Calculated properties

bare Co(0001), surface Co atom (bonded to H and 9 Co; level with the adsorbate-free surface's top heavy atom; one of 2 alike) beside reacted RuCp2 (split into C10H9Ru (on Co) and H (on Co)), coverage 1.19 per nm² | PBEsol ΔSCF on r2SCAN+rVV10 geometries (remark: its lab check passed, but had no case like this; its calibration, in a metal, may not carry over; other products may be lower; about the mean of a spin-split line) | Co 2p3/2 core-level binding energy relative to E_F (calibrated against one experimental peak): 778.17 eV
(111)-oriented CoSi2 with a bare surface ending in the atomic planes Si, Co, Si, surface Co atom (bonded to 7 Si, and to S of the adsorbate; 0.7 Å below the adsorbate-free surface's top heavy atom) beside reacted COS (split into CO (on Co) and S (on Co and Si)), surface coverage 0.91 nm⁻² | r2SCAN ΔSCF on r2SCAN+rVV10 geometries (remark: its lab check passed, but had no case like this; its calibration, in a metal, may not carry over; other products may be lower) | Co 2p3/2 core-level binding energy relative to E_F (calibrated against one experimental peak): 778.30 eV